Calculated properties

r2SCAN+rVV10 predicts that a 180° domain wall of (110) orientation in Hf₀.₅Zr₀.₅O₂ in its polar orthorhombic Pca2_1 structure (with the tetragonal pattern kept and the polar layers shifted by half a cell, cations ordered in planes that alternate along a) (remark: not checked against measurements) has a wall energy of 398.6 mJ/m², a barrier for the whole wall to move one step (with oxygen staying in its cation tetrahedron) of 25.4 mJ/m², a field that removes the barrier for the whole wall to move at 0 K (with oxygen staying in its cation tetrahedron) of 1.6 MV/cm, a change in polarization across the wall (with oxygen staying in its cation tetrahedron) of 108.0 μC/cm² and an expansion across the wall of 8 pm. r2SCAN+rVV10 predicts that wurtzite Al₀.₆₆₇Y₀.₃₃₃N, 180° domain wall, (101̄0) wall plane (IDB* zigzag inversion boundary, a single random decoration of 216 lattice sites) (remark: not checked against measurements) has a wall energy of 131 mJ/m² and a mean barrier for the wall to move one step, held flat of 358 mJ/m². GGA-PBEsol gives wurtzite BeO, 180° domain wall, (112̄0) wall plane (armchair inversion domain wall, biaxial strain of -2% normal to the polar axis) (remark: not checked against measurements) a wall energy of 281.6 mJ/m², a barrier for the whole wall to move one step of 321.3 mJ/m² and a change in polarization across the wall of 260.5 μC/cm². r2SCAN+rVV10 predicts that wurtzite Al₀.₈₇₀Sc₀.₁₃₀N, 180° domain wall, (213̄0) wall plane (stepped IDB* (a kink each 2½ cells), propagating through movement of those kinks, one randomly drawn configuration (216 sites)) (remark: not checked against measurements) has a wall energy of 251 mJ/m². r2SCAN+rVV10 predicts that wurtzite ZnO, 180° domain wall, (314̄0) wall plane (at +2% biaxial strain transverse to the polar axis, IDB* domain wall, kink-to-kink distance 3½ cells, step carried by the kinks already present) (remark: not checked against measurements) has a wall energy of 174.3 mJ/m², a barrier for the whole wall to move one step of 47.1 mJ/m², a field that removes the barrier for the whole wall to move at 0 K of 13 MV/cm and a change in polarization across the wall of 152.5 μC/cm². HSE06 on r2SCAN+rVV10 geometries predicts that wurtzite LiI, 180° domain wall, (101̄0) wall plane (zigzag inversion domain boundary IDB*) (remark: not checked against measurements) has a wall energy of 21.1 mJ/m² and a barrier for the whole wall to move one step of 52.9 mJ/m². HSE06 on r2SCAN+rVV10 geometries gives a 180° domain wall of (100) orientation in HfO₂ in its polar orthorhombic Pca2_1 structure (unflipped tetragonal pattern, half-cell-shifted polar layers, under 0% (a) and -3% (b) strain orthogonal to the polar axis) (remark: not checked against measurements) a wall energy of 474.4 mJ/m². HSE06 on r2SCAN+rVV10 geometries gives wurtzite Al₀.₂₅₀Ga₀.₇₅₀N, 180° domain wall, (112̄0) wall plane (armchair-type inversion domain boundary, one disorder realization with 240 sites) (remark: not checked against measurements) a wall energy of 359 mJ/m² and a mean barrier for the wall to move one step, held flat of 342 mJ/m². r2SCAN+rVV10 gives wurtzite CuI, 180° domain wall, (314̄0) wall plane (at +3% biaxial strain transverse to the polar axis, IDB* domain wall, kink-to-kink distance 3½ cells, step carried by the kinks already present) (remark: not checked against measurements) a wall energy of 40 mJ/m², a barrier for the whole wall to move one step of 27.4 mJ/m², a field that removes the barrier for the whole wall to move at 0 K of 22 MV/cm and a change in polarization across the wall of 49.4 μC/cm². GGA-PBEsol predicts that wurtzite CdSe, 180° domain wall, (314̄0) wall plane (at +3% biaxial strain transverse to the polar axis, IDB* domain wall, kink-to-kink distance 3½ cells, step carried by the kinks already present) (remark: not checked against measurements) has a wall energy of 77.7 mJ/m², a barrier for the whole wall to move one step of 36.1 mJ/m² and a change in polarization across the wall of 90.6 μC/cm². LDA on r2SCAN+rVV10 geometries gives the 180° domain wall on (10-10) in R3c LiTaO3 (the X wall, at +1% biaxial strain across the polar axis) (remark: not checked against measurements; the cell's two walls differ) a wall energy of 68.1 mJ/m² and a barrier for the whole wall to move one step of 11.8 mJ/m². HSE06 on r2SCAN+rVV10 geometries predicts that the 180° domain wall on (11-20) in wurtzite ZnS (the armchair inversion boundary, at -2% biaxial strain across the polar axis) (remark: not checked against measurements) has a wall energy of 188.9 mJ/m² and a barrier for the whole wall to move one step of 147.0 mJ/m². r2SCAN+rVV10 gives the 180° domain wall on (21-30) in wurtzite Al0.333Ga0.667N (an IDB* with a kink every 2½ cells, whose step moves those kinks, one random arrangement of 216 sites) (remark: not checked against measurements) a wall energy of 370 mJ/m². r2SCAN+rVV10 predicts that a 180° domain wall of (100) orientation in ZrO₂ in its polar orthorhombic Pca2_1 structure (tetragonal pattern, in-register polar layers, -3% biaxial strain perpendicular to the polar axis) (remark: not checked against measurements) has a wall energy of 269.7 mJ/m², a barrier for the whole wall to move one step (with oxygen staying in its cation tetrahedron) of 41.8 mJ/m², a field that removes the barrier for the whole wall to move at 0 K (with oxygen staying in its cation tetrahedron) of 3.2 MV/cm, a change in polarization across the wall (with oxygen staying in its cation tetrahedron) of 128.5 μC/cm² and an expansion across the wall of -2 pm. LDA on r2SCAN+rVV10 geometries gives wurtzite Al₀.₉₁₇Ga₀.₀₈₃N, 180° domain wall, (101̄0) wall plane (IDB* zigzag inversion boundary, a single random decoration of 216 lattice sites) (remark: not checked against measurements) a wall energy of 272 mJ/m² and a mean barrier for the wall to move one step, held flat of 539 mJ/m². HSE06 on r2SCAN+rVV10 geometries predicts that the 180° domain wall on (11-20) in wurtzite Al0.583Ga0.417N (the armchair inversion boundary, one random arrangement of 240 sites) (remark: not checked against measurements) has a wall energy of 326 mJ/m² and a mean barrier for the wall to move one step, held flat of 326 mJ/m². r2SCAN+rVV10 gives the 180° domain wall on (11-20) in wurtzite Al0.917In0.083N (the armchair inversion boundary, one random arrangement of 240 sites) (remark: not checked against measurements) a wall energy of 290 mJ/m² and a mean barrier for the wall to move one step, held flat of 315 mJ/m². HSE06 on r2SCAN+rVV10 geometries predicts that the 180° domain wall on (10-10) in wurtzite MgSe (the zigzag inversion boundary IDB*) (remark: not checked against measurements) has a wall energy of 69.3 mJ/m² and a barrier for the whole wall to move one step of 172.9 mJ/m². PBEsol on r2SCAN+rVV10 geometries gives wurtzite Al₀.₅₈₃Mg₀.₂₀₈Zr₀.₂₀₈N, 180° domain wall, (112̄0) wall plane (armchair-type inversion domain boundary, one disorder realization with 240 sites) (remark: not checked against measurements) a wall energy of 204 mJ/m² and a mean barrier for the wall to move one step, held flat of 141 mJ/m². r2SCAN+rVV10 gives wurtzite Al₀.₈₃₃B₀.₁₆₇N, 180° domain wall, (101̄0) wall plane (IDB* zigzag inversion boundary, a single random decoration of 216 lattice sites) (remark: not checked against measurements) a wall energy of 256 mJ/m² and a mean barrier for the wall to move one step, held flat of 467 mJ/m². HSE06 on r2SCAN+rVV10 geometries gives wurtzite AlN, 180° domain wall, (213̄0) wall plane (at -1% biaxial strain transverse to the polar axis, IDB* domain wall, kink-to-kink distance 2½ cells, step carried by the kinks already present) (remark: not checked against measurements) a wall energy of 296.9 mJ/m² and a barrier for the whole wall to move one step of 219.8 mJ/m². r2SCAN on r2SCAN+rVV10 geometries predicts that wurtzite Al₀.₉₅₄Sc₀.₀₄₆N, 180° domain wall, (101̄0) wall plane (IDB* zigzag inversion boundary, a single random decoration of 216 lattice sites) (remark: not checked against measurements) has a wall energy of 223 mJ/m² and a mean barrier for the wall to move one step, held flat of 523 mJ/m². r²SCAN predicts that wurtzite GaP, 180° domain wall, (314̄0) wall plane (array of kinks spaced 3.5 cells apart on an IDB*, wall moves as the kinks move) (remark: not checked against measurements) has a wall energy of 279.5 mJ/m², a barrier for the whole wall to move one step of 143.9 mJ/m² and a change in polarization across the wall of 188.0 μC/cm². LDA on r2SCAN+rVV10 geometries gives wurtzite Al₀.₈₃₃Ca₀.₀₈₃Hf₀.₀₈₃N, 180° domain wall, (101̄0) wall plane (IDB* zigzag inversion boundary, a single random decoration of 216 lattice sites) (remark: not checked against measurements) a wall energy of 192 mJ/m² and a mean barrier for the wall to move one step, held flat of 381 mJ/m². RPA@r2SCAN on r2SCAN+rVV10 geometries gives wurtzite CdS, 180° domain wall, (101̄0) wall plane (zigzag inversion domain boundary IDB*) (remark: not checked against measurements; in a short cell, with convergence untested) a wall energy of 115 mJ/m² and a barrier for the whole wall to move one step of 184.0 mJ/m². PBEsol on r2SCAN+rVV10 geometries predicts that a 180° domain wall of (010) orientation in Hf₀.₇₅₀Ti₀.₂₅₀O₂ in its polar orthorhombic Pca2_1 structure (tetragonal distortion of opposite sign in the two domains, polar layers at the same height, Pbca locally, 1 random configuration, cell size 168 sites) (remark: not checked against measurements) has a wall energy of -1 mJ/m² and a mean barrier for the wall to move one step, held flat (with oxygen crossing the cation plane) of 209 mJ/m². LDA on r2SCAN+rVV10 geometries predicts that wurtzite Al₀.₆₆₇Sc₀.₁₆₇Y₀.₁₆₇N, 180° domain wall, (112̄0) wall plane (armchair-type inversion domain boundary, one disorder realization with 240 sites) (remark: not checked against measurements) has a wall energy of 189 mJ/m² and a mean barrier for the wall to move one step, held flat of 130 mJ/m². r2SCAN+rVV10 gives a 180° domain wall of (100) orientation in Hf₀.₇₅Ce₀.₂₅O₂ in its polar orthorhombic Pca2_1 structure (with the tetragonal pattern kept and the polar layers shifted by half a cell, cations ordered with one Ce in each 12-atom cell) (remark: not checked against measurements; the cell's two walls may interact) a wall energy of 281.2 mJ/m², a barrier for the whole wall to move one step (with oxygen staying in its cation tetrahedron) of 48.4 mJ/m² and a field that removes the barrier for the whole wall to move at 0 K (with oxygen staying in its cation tetrahedron) of 3.3 MV/cm. HSE06 on r2SCAN+rVV10 geometries gives the 180° domain wall on (31-40) in wurtzite CuBr (an IDB* with a kink every 3½ cells, whose step moves those kinks, at +3% biaxial strain across the polar axis) (remark: not checked against measurements) a wall energy of 72.7 mJ/m² and a barrier for the whole wall to move one step of 11.2 mJ/m². LDA on r2SCAN+rVV10 geometries gives wurtzite GaN, 180° domain wall, (101̄0) wall plane (IDB* zigzag inversion domain boundary, -2% biaxial strain perpendicular to the c axis) (remark: not checked against measurements) a wall energy of 391.9 mJ/m² and a barrier for the whole wall to move one step of 675.3 mJ/m². HSE06 on r2SCAN+rVV10 geometries predicts that the (101̄0)-oriented 180° wall in LiNbO₃ (R3c) (ferroelectric X wall, ε1 = ε2 = +3% (axis 3 polar)) (remark: not checked against measurements; the cell's two walls differ) has a wall energy of 199.9 mJ/m² and a barrier for the whole wall to move one step of 22.4 mJ/m². HSE06 on r2SCAN+rVV10 geometries gives the 180° domain wall on (11-20) in wurtzite Al0.500Mg0.250Hf0.250N (the armchair inversion boundary, one random arrangement of 240 sites) (remark: not checked against measurements) a wall energy of 199 mJ/m² and a mean barrier for the wall to move one step, held flat of 108 mJ/m².